LDA run on TeSO4 (Cc), neutral Li interstitial, 24-atom cell finished: total spin magnetic moment of the cell = 0.999 μ_B, maximum local spin moment = 0.385 μ_B
PBEsol run on Y7Co2Te2 (yttrium cobalt telluride) (Imm2), S_Te (8-fold site), 1-in-6 replacement finished: energy of substitution = -0.73 eV
v2-sregTM run on intermetallic CaMg2Ir (010) (Cmcm), film thickness 10.2 Å (remark: doubtful) finished: density of states within about 0.2 eV of the Fermi energy = 0.508 states/eV per atom
r²SCAN run on intermetallic Zr3Pt2Ni (P2_1/m) finished: density of states within about 0.4 eV of the Fermi energy = 0.687 states/eV per atom
LDA run on CsMgTlF4 (cesium magnesium thallium fluoride) (I4mm), neutral Tl_Cs, vs. pure elements, 35 atoms/cell finished: E_f = 2.62 eV
LDA run on TaMo3Ge4Si4 (Pm) finished: density of states within about 0.4 eV of the Fermi energy = 0.222 states/eV per atom
HSE06 run on strontium thioaluminate (SrAl2S4) (Cccm) finished: calculated largest gap near EF = 5.015 eV, calculated HOMO-LUMO energy gap ΔEHL = 5.015 eV
PBEsol run on BaRh2B2 (barium rhodium boride) (I4/mmm), neutral H_i, vs. pure elements, 25 atoms/cell finished: E_f = -0.62 eV
BEEF-vdW run on intermetallic TiCu3Zn4 (P4/mmm), Li_Cu (site 3 of 3), 1-in-12 replacement (remark: doubtful: it includes the strain energy of another functional's geometry) finished: energy of substitution = -0.48 eV
r²SCAN run on KCuCl2 (potassium copper chloride), thin film exposing the (11-20) face, film thickness ~10 Å, plane indexed on the ordered lattice, Na replacing the outermost K atoms finished: IP = 5.75 eV
HSE06 run on ordered Mg0.4Hg0.2Zn0.4Se (100) (I-4m2), film thickness 6.2 Å finished: average nearest-neighbor distance = 2.487 Å, film thickness measured between the outermost atomic centers = 4.612 Å, smallest interatomic separation = 2.423 Å
vdW-DF-C09 run on intermetallic Hf3Rh2In3 (P-62m) finished: density of states within about 0.4 eV of the Fermi energy = 0.465 states/eV per atom
r2SCAN+rVV10 run on Bi3SbS2Se2Te2 (Cm) (remark: doubtful: it includes the strain energy of another functional's geometry) finished: enthalpy of formation = -0.37 eV/atom
r²SCAN run on ytterbium disilicate (Yb2Si2O7) (C2/m) finished: density of states within about 0.4 eV of the Fermi energy = 2.085 states/eV per atom
LDA run on Si5C3 (P3m1), neutral Li_i, Si-rich environment, 32 atoms per supercell (remark: doubtful: it includes the strain energy of another functional's geometry) finished: E_f = 0.33 eV
PBEsol run on Au3InGaSb (gold indium gallium antimonide) (P2_1/m), (100) surface, film thickness 7.7 Å (remark: doubtful) finished: density of states within about 0.2 eV of the Fermi energy = 0.462 states/eV per atom
HSE06 run on ordered Cd0.4Zn0.6Se (R3m), neutral V_Se (site 2 of 5), 40-atom host supercell finished: mean radial displacement of the defect's first coordination shell (positive outward) = -0.211 Å, maximum host-atom displacement = 1.128 Å
PBEsol run on KCdBiCl6 (P312), (11-20) surface, 3.5 Å film finished: IP = 6.99 eV
PBEsol run on SrAu2SnSe4 (I222) (remark: without LO-TO splitting) finished: highest Γ-point phonon frequency = 228 cm-1
r²SCAN run on intermetallic CaRhGa3 (I4mm), neutral Ga_Rh, 25-atom host supercell finished: mean radial displacement of the defect's first coordination shell (positive outward) = 0.056 Å, maximum host-atom displacement = 0.185 Å
r2SCAN+D3(BJ)-ATM run on BaCa2Br6 (barium calcium bromide) (P-31m), neutral V_Br, vs. pure elements, 27 atoms/cell finished: E_f = 4.62 eV
PBEsol run on SrVCoP2 (strontium vanadium cobalt phosphide) (I-4m2), Ni_Co, 1-in-5 replacement finished: energy of substitution = -0.19 eV
HSE12 run on intermetallic ScPdIn2 (110) (C2/m), film thickness 4.5 Å (remark: doubtful) finished: density of states within about 0.2 eV of the Fermi energy = 0.532 states/eV per atom
PBEsol run on intermetallic Y3Ga (Cmmm) finished: elastic Debye temperature θD = 256.5 K